First-principles data

Crystal, Space group, Functional, V/N [A^3/atom]
TiAl3, P4/mmm, PET-OMat-S (machine-learned potential), 16